Calculated properties

* S4Se2TiZr2 (P3m1), +3% uniaxial strain along [11-20]: r2SCAN+D3(BJ) calculated minimum direct energy gap 0.209 eV
* AlMn (P4/mmm), -2.25% uniaxial strain along [001], other dimensions held: MACE-MPA-0 (machine-learned potential) strain energy per atom 4.159 meV per atom, uniaxial stress σ (positive in tension) -4.336 GPa
* Sr5N2SeS (Cm): GGA-PBEsol electron band mass 0.25 m_e
* F6NO2Ta (C2/m): DD-RSH-CAM calculated band-gap energy 10.3 eV
* ordered Cd0.25Hg0.75S (Pmm2): LDA (remark: doubtful: it includes the strain energy of another functional's geometry) energy relative to the ordered I-42m structure -0.864 meV per atom
* CdO2Sn (Pmn2_1): rev-vdW-DF2 mean atomic volume 16 Å3/atom
* Ti4Ru2Fe4Ir2Zn3Ga (Fmm2), at 4 GPa: GGA-PBEsol magnetization M 0.3 Bohr magnetons per atom
* Ga2NSc6 (Fm-3m): GGA-PBEsol N(E) within ~0.2 eV of EF 0.817 states/eV per atom, G_Hill 58.80 GPa, VRH Young's modulus 143.5 GPa, elastic constant C11 148.5 GPa, elastic constant C12 54.05 GPa, elastic constant C44 68.10 GPa